an O vacancy with added Se near the interface of amorphous Al2O3 on amorphous InGaZnO4, 0.2 Å into the amorphous InGaZnO4 from interface 1 / DFT-r2SCAN (remark: one site in one model; a metastable level in HSE06; the glass itself may hold the carrier; the passivant doesn't stay bonded at the defect; includes a wider rearrangement of the stack; its depth differs with its charge; the same calculation in HSE06 missed its lab check) / E(+5/+4) − E_V, with E_V of amorphous InGaZnO4: 0.16 eV